r2SCAN run on monoclinic La3Ga4Ge4 [#10] finished: stiffness matrix element C11 = 110 GPa, stiffness matrix element C12 = 41.2 GPa, stiffness matrix element C13 = 33.1 GPa, stiffness matrix element C22 = 151 GPa, stiffness matrix element C23 = 38.5 GPa, stiffness matrix element C33 = 134 GPa
r2SCAN run on monoclinic Mg4SiS6 [#9] finished: stiffness matrix element C44 = 22.9 GPa, stiffness matrix element C55 = 22.2 GPa, stiffness matrix element C66 = 22.5 GPa, stiffness matrix element C15 = -3.4 GPa, stiffness matrix element C25 = 0.2 GPa, stiffness matrix element C35 = 0.7 GPa
r2SCAN run on orthorhombic Sr2GeO4 [#40] finished: stiffness matrix element C44 = 33.0 GPa, stiffness matrix element C55 = 38.9 GPa, stiffness matrix element C66 = 48.6 GPa
r2SCAN run on triclinic In2O(PO4) [#2] finished: stiffness matrix element C44 = 48.9 GPa, stiffness matrix element C55 = 57.2 GPa, stiffness matrix element C66 = 42.6 GPa, stiffness matrix element C14 = 10.0 GPa, stiffness matrix element C15 = -3.6 GPa, stiffness matrix element C16 = -2.4 GPa